Calculated properties

When Hg7InS6Cl5 [P-1] is calculated with SCAN, the formation energy is -0.6 eV/atom.
We ran vdW-DF-cx on YTe₃ [Cmcm] and found that its lattice constant a is 4.297 Å, its lattice constant b is 25.334 Å and its lattice constant c is 4.304 Å.
We ran vdW-DF2 on Ti5Si3 [P63/mcm] and found that its spin moment of Ti is 0.00 μB.
We ran GGA-PBEsol on NbSe₃ [P2₁/m] and found that its elastic constant C33 is 98.3 GPa, its elastic constant C44 is 33.2 GPa and its elastic constant C66 is 12.7 GPa.